DFT results

Crystal; Symmetry; Method; Remark; Density of states within about 0.4 eV of the Fermi level [states/eV per atom]; Spin polarisation near the Fermi level [%]; Largest spin moment on one atom [μB]
FePdNi2B2; Fmm2; PBEsol; not the ground state; 0.770; -27.18; 1.894